{"formula": "bare monoclinic ZrO2(-111)", "case": "surface Zr atom (bonded to 5 O, and to F of the adsorbate; 1.0 Å below the adsorbate-free surface's top heavy atom) beside reacted NF3 (split into NO (with O from the slab, with no bond to the surface) and 3 × F (on Zr)), coverage 0.75 per nm²", "xc": "r²SCAN+rVV10", "remark": "other products may be lower", "minimum Zr–O bond length [Å]": 1.99, "longest Zr–O bond [Å]": 2.17, "length of the Zr-F bond to the adsorbed species [Å]": 2.18}